With DFT (PBEsol), we obtain for W2B3 (space group Imm2, #44) (ε_biax = -0.5% in the (100) plane) a volume of 9.6 Å^3/atom.
With rev-vdW-DF2, we obtain for Ir3FeZr4 (space group I4/mmm, #139) a net magnetic moment μ of 0.20 μB per atom.
With MACE-MPA-0+D3(BJ) (machine-learned potential), we obtain for LaCr2AlO6 (space group R3) (remark: not the ground state) a Voigt–Reuss–Hill shear modulus of 80.34 GPa, a Hill-averaged Young's modulus of 211.9 GPa, an elastic stiffness constant C11 of 322.4 GPa, an elastic stiffness constant C12 of 154.2 GPa, an elastic stiffness constant C13 of 126.0 GPa and an elastic stiffness constant C33 of 300.8 GPa.
With r2SCAN meta-GGA, we obtain for Al4IrCeSi2 (space group P4/mmm, #123) (remark: doubtful: the average over energy may be far from the value at the Fermi level itself, and can even change the other way) a density of electronic states g(E) within roughly 0.2 eV on either side of the Fermi level of 0.663 states/eV per atom.
With r2SCAN-L, we obtain for AuMgCaSi2 (space group I-4m2, #119) (fixed SrMgAuSi2 cell) a density of electronic states g(E) within roughly 0.2 eV on either side of the Fermi level of 0.222 states/eV per atom.
Calculations on Ga3BN2P2 (space group P3m1, #156) (P = 12 GPa) with r2SCAN meta-GGA yield an a of 3.287 Å, a unit-cell edge length c of 11.14 Å, a crystallographic density Dx of 4.938 g/cm3, a nearest-neighbor distance averaged over all atoms of 1.944 Å, a d_min(B–first shell) of 1.893 Å and a d_max from B to its first coordination shell of 1.949 Å.
With DFT (PBEsol), we obtain for MnFe8Pd2Ni (space group Pmm2) (+2.4% uniaxial strain along [001]) (remark: doubtful) an a of 3.520 Å, a b lattice parameter of 3.607 Å, a unit-cell edge length c of 11.05 Å, a crystallographic density Dx of 9.152 g/cm3, a nearest-neighbor distance averaged over all atoms of 2.486 Å and a d_min(Pd–first shell) of 2.520 Å.
With TASK, we obtain for Pt2Si3 (space group P63/mmc, #194) (P = 12 GPa) a density of electronic states g(E) within roughly 0.2 eV on either side of the Fermi level of 0.203 states/eV per atom.
Calculations on Lu2S2Te (space group P-3m1, #164) with r2SCAN meta-GGA yield a Voigt–Reuss–Hill shear modulus of 26.19 GPa, a Hill-averaged Young's modulus of 69.87 GPa, an elastic stiffness constant C11 of 100.1 GPa, an elastic stiffness constant C12 of 60.09 GPa and an elastic stiffness constant C13 of 51.41 GPa.
With GW (G₀W₀@r2SCAN), we obtain for TiHfCa2O6 (space group I4/m, #87) a calculated smallest direct gap of 4.921 eV.
With N12, we obtain for ReLi2S3 (space group R-3c, #167) a ΔEf of -0.60 eV/atom.
Calculations on CuCaO2 (space group Cmmm, #65) with HSE06 hybrid DFT yield a calculated energy gap of 0.00 eV. When CuCaO2 (P4/mmm) is measured, the band gap is 1.5 eV.